Crystal; System; Theory; Remark; Result
the reaction BH3* → BH2* + H* on Ru(0001) precovered with 11.8 F per nm²; 1.02 nm² cell; harmonic transition-state theory on optB88-vdW//rev-vdW-DF2; "the same calculation in rev-vdW-DF2 missed its lab check on clean surfaces' barriers; the barrier may be too high, as the path starts above the reactants' lowest state; any barrier to entering the layer is left out"; log10 of the probability of reaction per impinging gas molecule at 300 °C, provided the layer does not block it -2.6
HCl* dissociation into Cl* and H* on F-precovered, Si-terminated tetragonal MoSi2(112) (9.7 F/nm²); slab area 1.24 × 10⁻¹⁴ cm² per cell; harmonic transition-state theory on RPBE//rev-vdW-DF2; "the surface itself rearranges; may include a further rebuilding of the surface; any barrier to entering the layer is left out"; log10 of the probability of reaction per impinging gas molecule at 300 °C, provided the layer does not block it -9.5
decomposition of surface-bound C2H2 to surface-bound CHC and H on Rh(111) with 4.0 coadsorbed CH3C per nm²; slab area 1.01 × 10⁻¹⁴ cm² per cell; harmonic transition-state theory on RPBE//rev-vdW-DF2; any barrier to entering the layer is left out; log10 of the probability of reaction per impinging gas molecule at 300 °C, provided the layer does not block it 0.0
elementary reaction *Al(acac)I2 → *Al(acac)I + *I over Al/Co-terminated CoAl(110); acac: acetylacetonate; harmonic transition-state theory on r2SCAN+rVV10//rev-vdW-DF2; "the same calculation in rev-vdW-DF2 missed its lab check on barriers; the barrier may be far too high, as the path may not begin at the reactant's lowest pose; the slab's lower magnetic state isn't used"; log10 of the fraction of gas-phase collisions with the surface that lead to reaction at 300 °C 0.0
reaction iPr-dad* → CH3CH(CH3)NCHCHNC(CH3)CH3* + H* on Ni/Si-terminated NiSi(111); iPr-dad: 1,4-diisopropyl-1,4-diazabutadiene; harmonic transition-state theory on rev-vdW-DF2; this method missed its lab check on barriers; log10 of the fraction of gas-phase collisions with the surface that lead to reaction at 300 °C 0.0
reaction MoCp(CO)2(NO)* → Mo(CO)2(NO)* + (Cp)* on Mo(110) precovered with 1.1 (Cp) per nm²; slab area 1.75 × 10⁻¹⁴ cm² per cell; harmonic transition-state theory on optB88-vdW//rev-vdW-DF2; "the same calculation in rev-vdW-DF2 missed its lab check on clean surfaces' barriers; DFT didn't follow the whole path; may be too fast, as any rise to the separated fragments isn't counted"; log10 of the probability of reaction per impinging gas molecule at 300 °C, provided the layer does not block it 0.0
the reaction Co(iPr-amd)2* → Co(CH3CH(CH3)NC(CH2)NCH(CH3)CH3)(iPr-amd)* + H* on Si-terminated CoSi2(111) precovered with 5.4 Cl per nm²; 1.49 nm² cell, iPr-amd: N,N'-diisopropylacetamidinate; harmonic transition-state theory on rev-vdW-DF2; "this method missed its lab check on clean surfaces' barriers; may be too fast, as any rise to the separated fragments isn't counted"; log10 of the probability of reaction per impinging gas molecule at 300 °C, provided the layer does not block it -0.5
the reaction Ir(MeCp)(chd)* → Ir(cyclo[C(CH2)CHCHCHCH])(chd)* + H* on Ir(111) precovered with 1.2 (MeCp) per nm²; 1.61 nm² cell, chd: 1,3-cyclohexadiene; harmonic transition-state theory on rev-vdW-DF2; "this method missed its lab check on clean surfaces' barriers; any barrier to entering the layer is left out; may be too fast, as any rise to the separated fragments isn't counted"; log10 of the probability of reaction per impinging gas molecule at 300 °C, provided the layer does not block it -2.9
the reaction Al(CH3)3* → Al(CH3)2* + CH3* on Al-terminated θ-CuAl2(001) precovered with 1.6 dmap per nm²; 1.83 nm² cell, dmap: 1-dimethylamino-2-propoxide; harmonic transition-state theory on RPBE//rev-vdW-DF2; "the layer rearranges into a higher form than its reference, and a lower one may exist; may be too fast, as any rise to the separated fragments isn't counted"; log10 of the probability of reaction per impinging gas molecule at 300 °C, provided the layer does not block it -7.8
surface dissociation step SiH2Cl2* + * → SiHCl2* + H* on Si/Ti-terminated Ti5Si3(0001); -; harmonic transition-state theory on optB88-vdW//rev-vdW-DF2; "the same calculation in rev-vdW-DF2 missed its lab check on barriers; the saddle has no imaginary mode on a rigid slab; the program warned about an electronic state; it probably has a faster way to split"; log10 of the fraction of gas-phase collisions with the surface that lead to reaction at 300 °C 0.0
TiCl4* dissociation into TiCl3* and Cl* on Si-terminated C54 TiSi2(111) with 8.8 Si adatoms per nm²; slab area 1.36 × 10⁻¹⁴ cm² per cell; harmonic transition-state theory on RPBE//rev-vdW-DF2; may be too fast, as any rise to the separated fragments isn't counted; log10 of the fraction of gas-phase collisions with the surface that lead to reaction at 300 °C -12.6
the reaction SiI2* → SiI* + I* on Si-terminated NbSi2(10-12); -; harmonic transition-state theory on rev-vdW-DF2; this method missed its lab check on barriers; log10 of the fraction of gas-phase collisions with the surface that lead to reaction at 300 °C 0.0
the reaction RuO4* → RuO3* + O* on Al-terminated RuAl(100) precovered with 22.3 Ru per nm²; 1.07 nm² cell; harmonic transition-state theory on optB88-vdW//rev-vdW-DF2; "the same calculation in rev-vdW-DF2 missed its lab check on clean surfaces' barriers; the surface itself rearranges; the layer rearranges into a lower form than its reference; the layer is metastable; may be too fast, as any rise to the separated fragments isn't counted"; log10 of the fraction of gas-phase collisions with the surface that lead to reaction at 300 °C 0.0